- Sr3GeO5 (P4/ncc), (101) surface: r2SCAN surface energy 0.9 J/m2